According to DFT (PBE), FeCuHgAl [P4mm] (at 8 GPa) has a density of states within about 0.2 eV of the Fermi energy of 0.733 states/eV per atom, an average v_F of 2.803 10⁵ m/s, a spin polarisation of the electronic states near the Fermi level of -58.41 % and a maximum local spin moment of 2.160 Bohr magnetons.
According to DFT (PBE), Li2CdSiS4 [I-4] has an E_form of -0.98 eV per atom.